Simulation summary

Crystal; Symmetry; Method; Calculated band gap [eV]
Li3Tl2Br5; C2/m; r2SCAN+rVV10; 3.46